First-principles data

## transition state of the gas-phase ligand exchange Sc(MeCp)3 + AlCl3 → Sc(MeCp)2Cl + Al(MeCp)Cl2, singlet pathway, elementary step 1 of 2
ωB97X-D3(BJ) results
r(Sc–C) of the scissile bond: 2.37 Å
bond order (Mayer) of the Sc–C bond broken on going from reactants to products: 0.65
r(Al–Cl) of the scissile bond: 2.18 Å
bond order (Mayer) of the Al–Cl bond broken on going from reactants to products: 0.94
r_Sc–Cl (bond formed during the reaction): 3.91 Å
Sc-Cl Mayer bond order (bond formed by the reaction): 0.09